slab of Pca2_1 Hf0.5Zr0.5O2(001) in contact on both sides with the Si face of short-circuited CoSi2(001) electrodes, 16 cation planes thick, ordered alloy, fluorite-type CoSi2 strained to fit the film, abrupt single-domain model, polarization counted from cubic fluorite, at the interface that the polarization points away from; r²SCAN+rVV10 (remark: not checked against measurements; the electrode is strained by up to 5.1%); areal density of contacts from the film's Hf to the electrode's Si: 11.4 per nm²; shortest length of contacts from the film's Hf to the electrode's Si: 3.21 Å; mean length of contacts from the film's Hf to the electrode's Si: 3.32 Å